Calculations on SrHfO3 [P4/mbm] with hybrid DFT (HSE06) yield a median photon energy hν for optical transitions of 9.825 eV.
Calculations on Pb5S2SeTe2 [C2/m] with DFT-PBEsol (remark: doubtful) yield a hole effective mass (harmonic mean over directions) of 0.118 m0.
Calculations on W substituting for Pd in TaPd [P4/nmm] (12.5% W) with r2SCAN+SOC yield a DOS near EF (about ±0.4 eV) of 0.618 states/eV per atom.
Calculations on a Ge-for-Ta substitution (Ge_Ta) in 6H-Ba4Ta2O9 [P63/m, #176] (1/4 substitution) with DFT (r2SCAN) yield an a-axis length of 6.041 Å, a c lattice constant of 16.53 Å, an average distance from the dopant site to its 3 nearest neighbors of 1.830 Å and a relative change in volume per atom of -1.787 %.
Calculations on a neutral Br interstitial in WCl3Br [Immm] (30-atom cell) with DFT (LDA) yield a calculated widest DOS gap near the Fermi level EF of 0.368 eV and a calculated energy separation between the highest filled and lowest empty states of 0.000 eV.
Calculations on Sb substituting for Mg (site 1 of 2) in Mg2Cd6S3Se5 [Cm] (1 in 4) with hybrid DFT (HSE06) (remark: doubtful: the moment doesn't fit the electron count, so bands are partly filled on this k-mesh) yield a calculated widest DOS gap near the Fermi level EF of 0.268 eV, a calculated energy separation between the highest filled and lowest empty states of 0.000 eV, a net μ_spin per cell of 0.500 μB and a largest atomic spin magnetic moment of 0.230 μB.
With hybrid DFT (HSE06), we obtain for Au substituting for Pb (site 4 of 7) in Pb7S3SeTe3 [Cm] (1 in 21) a calculated widest DOS gap near the Fermi level EF of 0.559 eV and a calculated energy separation between the highest filled and lowest empty states of 0.000 eV.
With DFT (r2SCAN), we obtain for Si8P7N [Cm, #8] a calculated energy band gap of 0.31 eV.
With rVV10, we obtain for the (001) facet of rock-salt lead polonide (film 16.4 angstroms in thickness) (remark: doubtful: it includes the strain energy of another functional's geometry) a γ_surf of 0.35 J/m².
Calculations on a Ge-for-Ga substitution (Ge_Ga) in LaY2Ga6 [P-31m, #162] (1/18 substitution) with DFT (LDA) (remark: doubtful: it includes the strain energy of another functional's geometry) yield a substitutional energy of -0.17 eV.
Calculations on the (001) facet of Co2Cu2Al [I4/mmm, #139] (film 21.3 angstroms in thickness) with BEEF-vdW yield a DOS near EF (about ±0.2 eV) of 1.026 states/eV per atom, an electron spin polarization in an energy window around EF of -64.34 % and a largest atomic spin magnetic moment of 0.814 μB.
With PET-OMat-S (machine-learned potential), we obtain for the (100) facet of CaCo2P2 [I4/mmm, #139] (film 7.6 angstroms in thickness) a γ_surf of 1.13 J/m².